First-principles data

| Crystal | System | Theory | Remark | Result |
|---|---|---|---|---|
| alpha-quartz silicon dioxide | V_O, spin-1/2 center with charge +1 and roughly C1 symmetry | r²SCAN on HSE06 geometries | this charge is never the stable one | N↑ − N↓ summed over all O atoms 0.26 electrons; N↑ − N↓ summed over all Si atoms 0.74 electrons |
| zinc(II) oxide (ZnO) | Si_Zn–V_Zn, spin-1/2 center with charge +1 and roughly C1 symmetry | HSE06 hybrid DFT | - | N↑ − N↓ summed over all O atoms 0.98 electrons; N↑ − N↓ summed over all Si atoms 0.00 electrons; N↑ − N↓ summed over all Zn atoms 0.02 electrons |